First-principles data

| Formula | Symmetry | Theory | Remark | Result |
|---|---|---|---|---|
| Al7As2Sb5 | R3m | DFT (LDA) | - | hole mass (harmonic mean over directions) 0.184 m_e |
| HgZn2S3 | R3m | DFT-PBEsol | - | hole mass (harmonic mean over directions) 0.309 m_e; shear modulus (Hill average) 25.21 GPa; Young's modulus (Hill average) 67.51 GPa; elastic constant C11 100.1 GPa; elastic constant C12 51.85 GPa |
| Cs4ZnSb2 | R-3m | r2SCAN+SOC | - | hole mass (harmonic mean over directions) 1.543 m_e |
| Ba2SrH3O3Br3 | R3 | DFT-r2SCAN | - | hole mass (harmonic mean over directions) 1.364 m_e; highest zone-centre vibration of the computed cell 3738 cm⁻¹; energy of mixing from SrHOBr and BaHOBr in the P3m1 structure -2.698 meV/atom |
| Cs2GeF4Br2 | I4/mmm | DFT-PBEsol | doubtful | hole mass (harmonic mean over directions) 3.303 m_e |
| InAl2Sb3 | Imm2 | DFT-PBEsol | - | hole mass (harmonic mean over directions) 0.130 m_e; shear modulus (Hill average) 25.99 GPa; Young's modulus (Hill average) 66.45 GPa; Poisson's ratio (Hill average) 0.279; Vickers hardness (empirical estimate) 3.924 GPa |
| CuAlTe2 | Pm | r2SCAN+D3(BJ) | - | hole mass (harmonic mean over directions) 0.353 m_e |
| BaAgIBr2 | C2/m | DFT-PBEsol | - | hole mass (harmonic mean over directions) 0.775 m_e; shear modulus (Hill average) 8.36 GPa; Young's modulus (Hill average) 22.42 GPa; highest zone-centre vibration of the computed cell 152.6 cm⁻¹; energy of mixing from BaAgI3 and BaAgBr3 in the C2/m structure 11.89 meV/atom; Poisson's ratio (Hill average) 0.342 |
| Lu2YAlO6 | R-3 | DFT (LDA) | - | hole mass (harmonic mean over directions) 1.968 m_e |
| BaNb2O6 | C2/m | DFT-r2SCAN | doubtful | hole mass (harmonic mean over directions) 1.409 m_e |
| SrIn2P2 | R-3m | DFT-r2SCAN | - | hole mass (harmonic mean over directions) 0.143 m_e |
| Al4PAs2Sb | P-42m | SCAN+rVV10 | - | hole mass (harmonic mean over directions) 0.259 m_e |